The etch step (*O)SiF2(CH3) + HF(g) → *OH + SiF3(CH3)(g) (HF breaking the last Si-O back bond) on (101)-oriented α-cristobalite SiO$_2$ with 4.9 single surface silanol groups per square nanometer (lateral cell size: 1.63 nm²) was studied in HSE06-D3(BJ)//r²SCAN+rVV10 with a ωB97M-V cluster correction (remark: not checked against measurements), where its pre-reaction adsorption energy (negative = favorable) equals -0.56 eV, its ΔE$_{rxn}$ with reactants and products at infinite separation equals 0.00 eV, its reaction energy before product desorption (relative to isolated reactants) equals -0.34 eV and its desorption energy of the gas-phase product equals 0.35 eV.

Within r²SCAN+rVV10, the reaction CH3(g) + H* → CH4(g) (abstraction by a radical) at a surface Ge atom on Ge(111) surface covered with adsorbed hydrogen (1.25 nm² simulation cell) (remark: not checked against measurements) is found to have an adsorption energy prior to reaction, negative for binding of -0.08 eV and an energy of the separated products relative to the separated reactants of -1.51 eV.

Within HSE06-D3(BJ)//r²SCAN+rVV10 with a ωB97M-V cluster correction, the reaction N-H* + GeH4 → N-GeH3* + H2 (first ligand exchange) on β-Si$_3$N$_4$(0001) (NH$_2$: 6.0/nm², NH: 6.0/nm²) (computational cell spanning 1.50 nm^2) (remark: not checked against measurements) is found to have an adsorption energy prior to reaction (negative values indicate binding) of -0.28 eV, a reaction energy with reactants and products at infinite separation of -0.06 eV, a reaction energy ΔE$_r$ before product desorption, referenced to the separated reactants of -0.13 eV and a desorption energy E$_{des}$ of the gaseous product of 0.07 eV.